r2SCAN run on alpha-Al₂O₃ (space group R-3c, rhombohedral), (Ga(Al) + Hᵢ) complex, total magnetization (μB): 0 for q = +1, 1 for q = 0, metastable minimum for q = +1 (remark: one charge is never the lowest (negative U); the carrier changes its orbital on the way; one vibration describes it poorly; from an extrapolated curve; such barriers missed their lab check, and real ones can be far lower) finished: classical capture barrier from the configuration-coordinate curves (electron capture at charge +1) = 0.39 eV, Marcus capture barrier (electron capture at charge +1) = 0.21 eV
ωB97M-V/C-PCM//B3LYP-D4 run on the aqueous cleavage of the Cd-Te bond of Cd(OH)(H2O)2-TeH (a cluster model of CdTe) by acid hydrolysis with H3O⁺, 3 further explicit waters, etchant at 1 mol/L, hydrolysis (remark: this method missed its lab check; a structure keeps a stray imaginary mode; includes the metal's uptake of water; the metal may hold too few waters) finished: Gibbs energy of the reactant complex relative to the separated reactants (25 °C) = -53.9 kJ/mol, Gibbs energy of the transition state relative to the separated reactants (Cd-O forms and Cd-Te breaks, 25 °C) = -11.6 kJ/mol, Gibbs energy of the product complex relative to the separated reactants (25 °C) = -19.5 kJ/mol
r²SCAN + spin-orbit coupling + Boltzmann transport with a constant mean free path run on Li2Sn5 (space group P4/mbm), r2SCAN structure (remark: the same calculation in r2SCAN missed its lab check; a component's sign depends on the scattering that is assumed) finished: ordinary weak-field Hall coefficient at 295 K (negative if electron-like) (field along a) = 0.482 ×10⁻¹⁰ m³/C, ordinary weak-field Hall coefficient at 295 K (negative if electron-like) (field along c) = 0.177 ×10⁻¹⁰ m³/C, ordinary weak-field Hall coefficient at 295 K (negative if electron-like) (averaged over directions) = 0.381 ×10⁻¹⁰ m³/C
PBEsol run on β-Si3N4(0001) with 6.0 NH2 and 6.0 NH per nm², band of the antisymmetric N-H stretch of weakly hydrogen-bonded NH2 bonded to Hf and Si (one mode per cell) at the reacting site before the step N-HfCl2(NH2)* + NH3 → N-HfCl(NH2)2* + HCl (earlier: HfCl4 binds at N-H and loses Cl as HCl, then NH3 replaces the grafted group's Cl with NH2, releasing HCl), 1.5 nm² cell (remark: not checked against measurements) finished: infrared intensity (per cell, field normal to the surface) = 11 km/mol
r²SCAN ΔSCF run on monoclinic HfO₂ (space group P2₁/c, monoclinic), (C(O) + La(Hf)) complex, charge +3, on the O site with 3 Hf at 2.04 to 2.14 Å, atom: C with 2 O at 1.30 to 1.33 Å and 2 Hf at 2.38 to 2.65 Å, part of the defect (remark: such values missed their lab check; less sure, as charge may have moved towards the hole) finished: core-level C 1s binding-energy shift (relative to interstitial C at charge +4) = -3.12 eV, final-state (screening) part of the C 1s shift (relative to interstitial C at charge +4) = -0.57 eV
PBEsol on r²SCAN+rVV10 geometries run on (001) BaTiO₃/BaZrO₃ perovskite SL, 3 then 1 cation planes, unstressed, s.g. Pmc2₁, a ≤ b in pseudocubic axes (remark: this method missed its lab check) finished: optical permittivity along a = 5.31, optical permittivity along b = 5.31, optical permittivity along c = 5.71
r2SCAN run on glassy In₂O₃, In atom (bonded to 5 O and 1 H; to 6 O without the defect; 2.13 Å from the defect) at an O vacancy holding two H (charge +2; as one H on metal and a hydroxyl; the missing O was bonded to 4 In; nearest metals In at 2.0 Å, In at 2.3 Å, In at 2.4 Å, In at 2.9 Å and In at 4.0 Å) (remark: such values missed their lab check, which had only other elements; a learned potential made the glass) finished: quadrupole coupling C_Q of ¹¹⁵In = -231 MHz, field-gradient asymmetry η = 0.71
LAK ΔSCF on r²SCAN geometries run on amorphous In-Ga oxide (In:Ga = 1:1), In atom (neighbours O at 1.99, 2.05 and 2.19 Å; H at 1.76 Å; nearest metal In at 3.21 Å; 1.76 Å from the defect) at an O vacancy holding one H (charge +1; as H on metal; the missing O was bonded to 3 In and 1 Ga; nearest metals In at 2.5 Å, In at 2.5 Å, In at 2.7 Å, Ga at 2.7 Å and In at 3.0 Å) (remark: not checked against measurements; a learned potential made the glass; includes a lasting rearrangement of the glass; without the cell's charged background, about 0.2 eV higher per unit of positive charge) finished: core-level In 3d binding-energy shift (relative to its element's mean in the defect-free film) = 0.34 eV
r²SCAN+rVV10//rev-vdW-DF2 run on reaction Ir(hfac)(CO)2(g) + 3 O3(g) + 9/2 H2(g) → Ir(s) + CF3CHO(g) + CO2(g) + 3 CO(g) + 3 O2(g) + CH4(g) + H2O(g) + 3 HF(g), hfac: hexafluoroacetylacetonate (remark: this method missed its lab check, putting depositions too far uphill) finished: electronic reaction energy = -11.68 eV, reaction free energy with each gas at 1 bar (200 °C) = -15.04 eV, reaction free energy with each gas at 1 bar (300 °C) = -15.84 eV, reaction free energy with each gas at 1 bar (400 °C) = -16.60 eV
r2SCAN run on tungsten carbide (WC) (space group P-6m2, hexagonal), suspended (0001)-oriented film, 0.71 nm in thickness,, thickness 5 atomic layers, two W-terminated surfaces, plus an ordered top-side O adlayer, areal density 6.8 at./nm², T = 300 K, I ∥ [1-100] (remark: not checked against measurements) finished: ballistic conductance per width (Fermi level shifted by -0.2 eV) = 4.69 G₀/nm, ballistic conductance per width (Fermi level shifted by -0.1 eV) = 4.49 G₀/nm, ballistic conductance per width (Fermi level shifted by +0.1 eV) = 3.81 G₀/nm, ballistic conductance per width (Fermi level shifted by +0.2 eV) = 3.57 G₀/nm
LC-ωPBE-D3(BJ)/SMD//B3LYP-D4 with no outer waters run on the aqueous conversion of [Cu(C10H8N2)(H2O)4]²⁺ (octahedral, doublet, ligand bound by 2 ring N) to [Cu(C10H8N2)(H2O)3]²⁺ (square pyramidal, doublet, ligand bound by 2 ring N), balanced by liquid water; ligand, in any protonation state: 2,2′-bipyridine (remark: not checked against measurements) finished: standard Gibbs energy change at 25 °C = 0.7 kJ/mol
r²SCAN+rVV10 run on one Br atom on free-standing graphene with a V_6 pore whose 6 edge carbons are each capped by one H (remark: r2SCAN+rVV10 missed the one such barrier measured; the atom probably desorbs more easily than it passes) finished: barrier to pass through the sheet from where it lands = 2.47 eV
ωB97M-V/C-PCM//B3LYP-D4 run on the aqueous cleavage of the Si-N bond of Si(NH2)2-NH in the ring Si(NH2)2NH(SiH2NH)3 (a cluster model of silicon nitride) by HF2⁻, 3 further explicit waters, etchant at 1 mol/L, associative path (remark: this method missed its lab check) finished: Gibbs energy of the reactant complex relative to the separated reactants (25 °C) = 31.0 kJ/mol, Gibbs energy of the first transition state relative to the separated reactants (Si-F forms, 25 °C) = 56.8 kJ/mol, Gibbs energy of the first intermediate relative to the separated reactants (adduct, 25 °C) = -8.5 kJ/mol, Gibbs energy of the second transition state relative to the separated reactants (2 H transfers, 25 °C) = 57.7 kJ/mol, Gibbs energy of the second intermediate relative to the separated reactants (adduct, 25 °C) = 39.5 kJ/mol, Gibbs energy of the third transition state relative to the separated reactants (Si-N breaks, 25 °C) = 44.1 kJ/mol
a mean-field microkinetic model on optB88-vdW//rev-vdW-DF2 (worse than guessing on published processes) run on thermal atomic layer deposition of CoSi₂ on the Co/Si-terminated (110) surface of CoSi₂ by sequential exposure to Co(tmeda)Cl₂ and SiH₂I₂, doses: 10 Pa for 2 s then 100 Pa for 10 s, with 5 s purges, tmeda: tetramethylethylenediamine (remark: this model missed its lab check; growth from the precursor alone may be false; the model has no sink for the precursor's carbon, so any that stays limits growth; some by-products' volatility is assumed; self-limited growth, with solid C favoured; the amount may depend on the film's assumed reach) finished: net Co growth per cycle (200 °C) = 12 atoms/nm², net Si growth per cycle (200 °C) = 23 atoms/nm², net Co growth per cycle (400 °C) = 24 atoms/nm², net Si growth per cycle (400 °C) = 47 atoms/nm²
r²SCAN-D4//ωB97X-D3(BJ) run on homogeneous gas-phase protolytic reaction between TiF₄ and PH₃ producing Ti(PH₂)F₃ and HF (remark: the same calculation in ωB97M-V missed its lab check on transition metals' reaction enthalpies) finished: reaction enthalpy at 298 K = 152.5 kJ/mol
binary-encounter-Bethe (BEB) theory on G0W0 levels//ωB97X-D3(BJ) run on gaseous Ta(SiCl3)Cl4, name: tetrachloro(trichlorosilyl)tantalum (remark: not checked against measurements) finished: electron-impact ionization rate coefficient (Maxwellian electrons, kT = 2 eV) = 5.7e-16 m³/s, electron-impact ionization rate coefficient (Maxwellian electrons, kT = 3 eV) = 5.6e-15 m³/s, electron-impact ionization rate coefficient (Maxwellian electrons, kT = 5 eV) = 4e-14 m³/s, electron-impact ionization rate coefficient (Maxwellian electrons, kT = 10 eV) = 2.2e-13 m³/s